{"formula": "bare β-Si3N4(10-10)", "case": "surface Si atom (bonded to 3 N; 0.2 Å below the adsorbate-free surface's top heavy atom; Si-N 1.64 to 1.68 Å) beside reacted SiCl4 (split into Cl2Si (on N) and 2 × Cl (on Si)), coverage 0.76 per nm²", "xc": "r2SCAN on r2SCAN+rVV10 geometries", "remark": "other products may be lower", "Bader charge on Si in the ground state [e]": 2.96, "net Bader charge of the core-ionized silicon atom, core-hole charge included [e]": 2.79}